[a learned potential] amorphous Si20.8Y15.1O64.2: density = 3.529 g/cm³, number density = 72.10 atoms/nm³, mean coordination of the cations = 5.062
[r2SCAN+rVV10] amorphous Si33.6Al5O34.3N27 (remark: a learned potential made the glass): density = 2.697 g/cm³, Young's modulus = 151 GPa, mean coordination of the cations = 4.00, mean bond length = 1.704 Å, formation energy = -2.05 eV/atom
[r2SCAN meta-GGA] amorphous WFeB (atomic ratio W:Fe:B = 58:13:29) (remark: a learned potential made the glass): density = 15.38 g/cm³, mean coordination = 11.7, mean bond length = 2.612 Å, formation energy = 0.118 eV/atom
[r2SCAN+rVV10] amorphous Al25.7Sr21.9O36.1N16.2 (remark: a learned potential made the glass): density = 3.870 g/cm³, Young's modulus = 99.3 GPa, mean coordination of the cations = 5.07, mean bond length = 2.278 Å, formation energy = -2.55 eV/atom
[r2SCAN+rVV10] amorphous Zr80Al20 oxide (remark: a learned potential made the glass): density = 5.179 g/cm³, Young's modulus = 148 GPa, mean coordination of the cations = 6.14, mean bond length = 2.086 Å, formation energy = -3.58 eV/atom
[r2SCAN+rVV10] amorphous GeTeSe (atomic ratio Ge:Te:Se = 8:42:50) (remark: a learned potential made the glass): density = 5.002 g/cm³, Young's modulus = 16.6 GPa, mean coordination = 2.29, mean bond length = 2.573 Å, formation energy = 0.0312 eV/atom
[r2SCAN+rVV10] amorphous Hf15.1Zr13.4Sc5.8O65.7 (remark: a learned potential made the glass): density = 6.810 g/cm³, Young's modulus = 121 GPa, mean coordination of the cations = 6.08, mean bond length = 2.102 Å, formation energy = -3.69 eV/atom
[r2SCAN meta-GGA] amorphous FeSiBP (atomic ratio Fe:Si:B:P = 56:16:16:12) (remark: a learned potential made the glass): density = 6.340 g/cm³, mean coordination = 10.8, mean bond length = 2.432 Å, formation energy = -0.0593 eV/atom
[r2SCAN+rVV10] amorphous Ge16As15S40Se29 (remark: a learned potential made the glass): density = 3.359 g/cm³, Young's modulus = 12.3 GPa, mean coordination = 2.47, mean bond length = 2.299 Å, formation energy = -0.142 eV/atom
[r2SCAN+rVV10] amorphous GeTeSe (atomic ratio Ge:Te:Se = 19:54:27) (remark: a learned potential made the glass): density = 5.061 g/cm³, Young's modulus = 18.3 GPa, mean coordination = 2.43, mean bond length = 2.589 Å, formation energy = -0.0139 eV/atom
[r2SCAN+rVV10] a-As0.3Te0.26S0.24Se0.2 (remark: a learned potential made the glass): density = 4.399 g/cm³, Young's modulus = 16.6 GPa, mean coordination = 2.33, mean bond length = 2.461 Å, formation energy = 0.00945 eV/atom
[r2SCAN+rVV10] amorphous Zr18.4Ta10Al3.9O67.7 (remark: a learned potential made the glass): density = 6.137 g/cm³, Young's modulus = 115 GPa, mean coordination of the cations = 6.04, mean bond length = 2.061 Å, formation energy = -3.39 eV/atom
[r2SCAN+rVV10] amorphous Hf11.8Zr11.4Y7.6Ti3.8O65.4 (remark: a learned potential made the glass): density = 6.577 g/cm³, Young's modulus = 134 GPa, mean coordination of the cations = 6.38, mean bond length = 2.147 Å, formation energy = -3.70 eV/atom
[r2SCAN+rVV10] amorphous Al31.6Si11.1O32.7N24.6 (remark: a learned potential made the glass): density = 3.030 g/cm³, Young's modulus = 180 GPa, mean coordination of the cations = 4.19, mean bond length = 1.807 Å, formation energy = -2.28 eV/atom
[r2SCAN+rVV10] amorphous Al91Mg9 oxide (remark: a learned potential made the glass): density = 3.172 g/cm³, Young's modulus = 155 GPa, mean coordination of the cations = 4.59, mean bond length = 1.829 Å, formation energy = -3.20 eV/atom
[r2SCAN+rVV10] amorphous GeAsSe (atomic ratio Ge:As:Se = 17:22:61) (remark: a learned potential made the glass): density = 4.264 g/cm³, Young's modulus = 15.4 GPa, mean coordination = 2.56, mean bond length = 2.406 Å, formation energy = -0.118 eV/atom
[r2SCAN meta-GGA] amorphous FeCoNb (atomic ratio Fe:Co:Nb = 44:36:20) (remark: a learned potential made the glass): density = 8.377 g/cm³, mean coordination = 12.6, mean bond length = 2.635 Å, formation energy = 0.0879 eV/atom